Calculated properties

Calculations on Ga diffusion by exchange with a vacancy in Mo2C (space group Pbcn, #60) (on Mo's site, paired with a vacancy of Mo, axes a < c < b) with optB86b-vdW on r²SCAN geometries (remark: the same calculation in r2SCAN missed its lab check) yield an activation energy for diffusion with a frozen-in vacancy concentration of 2.47 eV.